Calculated properties

zinc blende BN, (S_N–V_B) defect complex, charge +1, spin 1/2, about Cs symmetry, nucleus: B with 4 N at 1.54 to 1.56 Å, 1.54 Å from the atom with the most spin, mean of 2 alike
functional: HSE
remark: may be spin-contaminated
nuclear quadrupole coupling constant of ¹¹B: -0.19 MHz
net spin within the atom's Voronoi cell: -0.006 electrons
s-orbital spin population in the atom's PAW sphere: -0.004 electrons
integrated p spin density inside the atomic PAW sphere: -0.010 electrons